DFT results

compound	system	theory	remark	forward-switching intrinsic E_c, from the steepest gradient of the energy–polarization path [MV/cm]	E_c,int from the path's maximum slope, backward direction [MV/cm]
polar orthorhombic (Pca21) HfO2 with In on 6.25% of the cation sites and compensating vacancies on 1.56% of the O sites	all stresses relaxed to zero, one SQS model Hf30In2O63, homogeneous (not domain-wall) switching with polar and spacer layers swapped	DFT (r2SCAN)	the same calculation in r2SCAN+rVV10 missed its lab check; another path to the same state is lower; real films switch at far lower fields	15.5	14.2